Computed values

r2SCAN+U run on CuSeO4 in C2221 finished: copper site moment = 0.74 μB; vs expt.: CuSeO4 (Pnma): ordered moment = 0.9 μB (for Cu, 7.2 K)
DFT (r2SCAN) run on MgRuSb in P4/nmm finished: volume per atom = 19.6 Å^3/atom
DFT (r2SCAN) run on Ir2SbSnSr in P4/nmm finished: elastic constant C11 = 157 GPa, elastic constant C12 = 91.1 GPa, elastic constant C13 = 102 GPa, elastic constant C33 = 192 GPa, elastic constant C44 = 46.8 GPa, elastic constant C66 = 42.8 GPa
r2SCAN+rVV10 shifted to the HSE06 gap run on BiSbI6 in C2 finished: n_∞ = 2.69, electronic contribution to the dielectric constant = 7.21, refractive index at 589 nm = 3.07, Δn(λ → ∞) = 0.057, birefringence at 589 nm = 0.125, photon energy hν at the 1 per micron onset of direct absorption = 2.66 eV
DFT (r2SCAN) run on Ni6SiY12 in Im-3 finished: saturation magnetic polarisation J_s = 0.038 T, Fermi-level spin polarization = -9 %
r2SCAN+rVV10 run on Cr2MnNa3Te6 in C2/m finished: total magnetic moment per atom = 0.83 μB per atom
r2SCAN+rVV10 run on LiRbTe3U in P2_1/m finished: absolute local spin moment on U including SOC = 2.05 μB
DFT (r2SCAN) run on In3La3Ni2 in P-62m finished: number of 5d electrons per lanthanum atom in filled states = 2.3, normalized first moment of the occupied La 5d projected density of states about E_F = -1.97 eV, number of 4f electrons per lanthanum atom in filled states = 0.2, normalized first moment of the occupied La 4f projected density of states about E_F = -1.14 eV, number of 3d electrons per nickel atom in filled states = 8.9, normalized first moment of the occupied Ni 3d projected density of states about E_F = -1.57 eV